An Os atom occupying an Al lattice site (OsAl) in AlN (aluminium nitride) (spin magnetic moments of 0 and 1 μB in charge states +1 and 0, respectively) was studied in DD-r2SCAN + one-dimensional multiphonon theory with HSE06 coupling (remark: from an extrapolated curve; other routes probably dominate; such values missed their lab check badly, and real capture can be far faster), where its electron capture cross section by direct multiphonon emission at 300 K for the defect in charge state +1 equals 1.3e-23 cm². A Mo atom occupying a Sn lattice site (MoSn) in rutile stannic oxide (P4_2/mnm) (spin magnetic moments of 1 and 2 μB in charge states +1 and 0, respectively) was studied in HISS + one-dimensional multiphonon theory with HSE06 coupling (remark: other routes probably dominate; depends on where the coupling is taken; such values missed their lab check badly, and real capture can be far faster), where its σp(T = 300 K) for direct multiphonon capture of a hole at a defect of charge 0 equals 2e-23 cm². The vacancy–S complex (VC–SC) in 4H-carborundum (hk configuration on C sites, total magnetic moment 1 μ_B for q = +3 and 0 μ_B for q = +2) was studied in DD-r2SCAN + one-dimensional multiphonon theory with HSE06 coupling (remark: the pair isn't bound at some charges; the repulsion is overstated; such values missed their lab check badly, and real capture can be far faster), where its σp(T = 300 K) for direct multiphonon capture of a hole at a defect of charge +2 equals 1.9e-19 cm². The H–O complex (H_{i}–O_{N}) in GaN (gallium(III) nitride) (overall spin moment 1 μB when the defect charge is +1, 0 μB when it is 0, metastable arrangement when it is +1) was studied in HSE06 + one-dimensional multiphonon theory (remark: one charge is never the lowest (negative U); the pair isn't bound at some charges; from an extrapolated curve; such values missed their lab check badly, and real capture can be far faster), where its σp(T = 300 K) for direct multiphonon capture of a hole at a defect of charge 0 equals 4.4e-15 cm², its σp(T = 150 K) for direct multiphonon capture of a hole at a defect of charge 0 equals 5.9e-15 cm², its σp(T = 450 K) for direct multiphonon capture of a hole at a defect of charge 0 equals 3.7e-15 cm², its hole capture coefficient Cp at 300 K by direct multiphonon capture, initial charge state 0 equals 4.5e-08 cm³/s and its thermal activation energy of σp near 300 K, hole capture by the defect in charge state 0 equals -0.01 eV. The O–P complex (O_{i}–P_{Si}) in beta-trisilicon tetranitride (overall spin moment 0 μB when the defect charge is +1, 1 μB when it is 0, metastable arrangement when it is 0) was studied in r2SCAN + one-dimensional multiphonon theory with HSE06 coupling (remark: the pair isn't bound at some charges; the carrier changes its orbital on the way; such values missed their lab check badly, and real capture can be far faster), where its σp(T = 300 K) for direct multiphonon capture of a hole at a defect of charge 0 equals 1.8e-20 cm².